Calculated properties

With PBEsol on HSE06 geometries, we obtain for Ti on Hf's site next to Y on Hf's site in HfZrO4 [Pc] (polar orthorhombic phase, Hf and Zr in alternate (001) planes, charge 0, spin 1/2, about C1 symmetry, nucleus: Hf with 7 O at 2.09 to 2.21 Å, 2.13 Å from the atom with the most spin) (remark: hardly checked against measurements for such a metal; a lower, rearranged state exists; the isotropic part lacks core polarization) a ¹⁷⁷Hf isotropic hyperfine parameter a_iso of -14.3 MHz and an axial part (A∥ − A_iso)/2 of the ¹⁷⁷Hf hyperfine tensor of -0.34 MHz.

Calculations on IrCl(CO)3(ads) → Ir(CO)3(ads) + Cl(ads) on Ir(111) at a B precoverage of 21.3 nm⁻² (1.03 nm² cell) with rev-vdW-DF2 (remark: this method missed its lab check on clean surfaces' barriers; the surface itself rearranges; the layer rearranges into a higher form than its reference, and a lower one may exist; the search may have missed a lower arrangement of the layer; no saddle, as the path falls straight to the products) yield a peak energy of the proposed reaction pathway with respect to the gaseous reactant of -2.38 eV.

With HSE06 on r²SCAN geometries, we obtain for an In atom (bonded to 5 O; 3.47 Å from the defect) at interstitial H (charge +1; as a hydroxyl; nearest metals Ga at 2.2 Å, Ga at 2.4 Å, Zn at 2.5 Å, In at 3.0 Å and In at 3.0 Å) in a-In–Ga–Zn–O with cation ratio In:Ga:Zn = 3:2:1 (remark: such values missed their lab check, which had only other elements; a learned potential made the glass; the sign means little, as η is near 1) a C_Q (e²qQ/h) of ¹¹⁵In of 200 MHz.

Calculations on a Ga atom (with a share of the trapped electrons; neighbours O at 1.90, 1.95 and 2.04 Å; nearest metal In at 2.66 Å; 2.61 Å from the defect) at interstitial H (charge -1; as a hydroxyl; nearest metals Ga at 2.4 Å, Ga at 2.6 Å, Ga at 2.7 Å, Ga at 2.7 Å and Ga at 2.8 Å) in amorphous In-Ga-O with In:Ga = 1:5 with r2SCAN meta-GGA (remark: not checked against measurements; a learned potential made the glass; metals trap two of the electrons, and in HSE06 such forms are almost never as stable as charge +1; without the cell's charged background, about 0.2 eV higher per unit of positive charge; with the core hole its sign may differ) yield a Ga 1s binding energy shift in the initial-state approximation, relative to the Ga mean in the pristine film of 0.42 eV and an initial-state Ga 1s core-level binding energy shift relative to the same atom in the defect-free structure of -0.35 eV.

Calculations on diamond(111), with one H on each top C atom, after adsorbing 4.6 H per nm² (0.88 nm² cell) with r²SCAN+rVV10 (remark: a rebuilt layer, which a real surface needn't reach; from a provisional projection) yield a pre-modification mean ICOHP of the C-C back bonds that survive, at surface C that becomes bonded to 1 added H of -10.73 eV and a mean ICOHP of the intact C–C back bonds after modification, for surface C bonded to 1 added H of -11.00 eV.

Calculations on Mo-doped In2O3 (Ia-3, 4.8×10²⁰ cm⁻³, 1.56% of In sites substituted) (periodic array of neutral dopants, site beside 6 O, at the undoped r2SCAN lattice, site symmetry -3, no spin-orbit coupling) with r2SCAN meta-GGA (remark: not checked against measurements; another form is close in energy, and other methods may prefer it; one dopant per cell can't show mixed charge states; dopant states pin the Fermi level, so the carrier count is an estimate) yield a ratio of free-electron concentration to dopant concentration of 0.36.

Calculations on the reaction O-H* + CrO2Cl2 → O-CrO2Cl* + HCl (first ligand exchange) on SiO2(101) surface (α-cristobalite) bearing 4.9 OH/nm² as single silanols (1.63 nm² cell) with transition-state theory on RPBE//r²SCAN+rVV10 (remark: r2SCAN+rVV10 missed its lab check on barriers) yield a log10 of the reaction rate per free site in s⁻¹ from the gas at 1 Torr and 100 °C of -14.1, a log10 of the reaction rate per free site in s⁻¹ from the gas at 1 Torr and 200 °C of -11.1, a log10 of the reaction rate per free site in s⁻¹ from the gas at 1 Torr and 300 °C of -9.1 and a log10 of the reaction rate per free site in s⁻¹ from the gas at 1 Torr and 400 °C of -7.7.

With r²SCAN on r²SCAN+rVV10 geometries, we obtain for a surface Hf atom (bonded to 6 O; 1.7 Å below the adsorbate-free surface's top heavy atom) beside reacted O3 (split into HO2 (with H from the slab, on Hf) and H2NO (with NH2 from the slab, with no bond to the surface)) on aminated monoclinic HfO2(001), with 3.8 bridging NH2 and 3.8 bridging OH per nm² (coverage 0.95 per nm²) (remark: the surface is metastable, as it has a lower form; other products may be lower) a Hf Bader charge (ground state) of 2.62 e and a Bader charge on core-ionised Hf, counting the hole's positive charge of 2.77 e.

Calculations on (Sr, Hf) co-substituted perovskite BaTiO3 (2 Sr on Ba sites and 2 Hf on Ti sites per 8 formula units) (one quasi-random cell, stress-free, space group Cm, pseudocubic axes a ≤ b ≤ c, single domain at 0 K and fixed strain) with DFT (PBEsol) (remark: the same calculation in r2SCAN+rVV10 missed its lab check; the cell is polar, so this may be a frozen ferroelectric's response) yield a mean static relative permittivity of 48.8, a static dielectric constant ε0 in the a direction of 57.0, a zero-frequency dielectric constant for E ∥ b of 57.0 and a static k value in the c direction of 32.4.

Calculations on polar orthorhombic (Pca21) Hf0.5Zr0.5O2 with Ba on 3.12% of the cation sites and compensating vacancies on 1.56% of the O sites ((001) film at -3% biaxial strain, one quasi-random Zr16Hf15BaO63 cell, lowest unconstrained path found for polarization reversal in 32 formula units) with r²SCAN+rVV10 (remark: not checked against measurements; the path passes a structure below both polar states) yield a ferroelectric switching barrier of 23.5 meV per formula unit.

Calculations on the aqueous cleavage of the Si-Si bond of SiH2F-SiH3 (a cluster model of silicon) by HF2⁻ with NH4⁺ (3 further explicit waters, etchant at 1 mol/L, its parts already together, associative path) with DLPNO-CCSD(T)/CBS//B3LYP-D4 plus ωB97M-V/SMD solvation (remark: this method missed its lab check; the change with temperature is unreliable) yield a per-bond log10 TST rate (rate in s⁻¹) for 1 M preassociated etchant at T = 80 °C of -0.4.

With DD-PBE0 on HSE06 geometries, we obtain for a nearest-neighbor N(O)–Zn(Ga) pair in β-Ga2O3 [C2/m, No. 12] (charge +3, spin 1/2, on the Ga site with 4 O at a mean 1.84 Å and the O site with 3 Ga at a mean 1.91 Å, about Cs symmetry, nucleus: Zn with 3 O at 1.85 to 1.92 Å, part of the defect, 2.35 Å from the atom with the most spin) (remark: the isotropic part lacks core polarization) an isotropic hyperfine coupling constant of ⁶⁷Zn of -7.05 MHz and an axial hyperfine parameter b(⁶⁷Zn) (where A∥ = a + 2b) of 2.70 MHz.

Calculations on the Ar–vacancy complex in Co [Fm-3m, No. 225] (ferromagnetic) with RPBE (remark: not checked against measurements; the small cell strains the interstitial, raising its energy) yield a log10 of the vacancy-to-host-atom ratio at which half of the argon is trapped at 100 °C of -63.8, a log10 of the vacancy-to-host-atom ratio at which half of the argon is trapped at 400 °C of -35.0 and a log10 of the vacancy-to-host-atom ratio at which half of the argon is trapped at 800 °C of -21.6.

Calculations on an ordered alloy with Pt on 1 of 16 Cu sites in Cu [Fm-3m] (neutral Cu15Pt cell of symmetry Im-3m, in tension along [110], other stresses relaxed) with DFT (PBEsol) (remark: not checked against measurements; earlier instabilities weren't tested) yield an ideal tensile strength σ_ideal at the first Cauchy stress maximum of 5.75 GPa and an engineering tensile strain at peak stress of 7.5 %.

With RPBE, we obtain for Rh located at the Σ7 (321)[-111] symmetrical tilt grain boundary in body-centred cubic Mo (one solute atom per 0.93 nm²) (remark: only its sign in r2SCAN was checked against measurements) a Δ(2γ_int) per solute atom in the Rice-Wang model, solute at its most stable site on either fracture surface (negative = embrittling) of -0.20 eV.

Calculations on a nearest-neighbor F(O)–Vac(O) pair in hexagonal La2O3 [P-3m1, No. 164] (charge -3, spin 1, on the O site with 6 La at a mean 2.73 Å and the O site with 4 La at a mean 2.39 Å, about C1 symmetry, nucleus: La with 5 O at 2.36 to 3.12 Å and 1 F at 2.94 Å, 3.84 Å from the atom with the most spin) with r²SCAN on HSE06 geometries (remark: hardly checked against measurements for such a metal; the ground state is unsure; the orbital term is left out, and may be large; the isotropic part lacks core polarization) yield a ¹³⁹La isotropic hyperfine coupling constant of 85.2 MHz and an axial component T of the ¹³⁹La A-tensor (A∥ = a_iso + 2T) of 7.32 MHz.